Calculations on a defect pair of a vacancy on the Sc sublattice and a N dopant on an O site in C-type Sc2O3 (charge +4, C1 symmetry, local vibrational mode: the highest of 5 found about its light atoms) with r2SCAN meta-GGA (remark: its lab check passed, but had no case like this) yield a change in harmonic vibrational frequency on ¹⁵N labelling of the ¹⁴N atom of the defect of -35.6 cm-1 and a Δω_harm (¹⁶O → ¹⁸O at an O site 1.23 Å from the defect N) of -15.6 cm-1.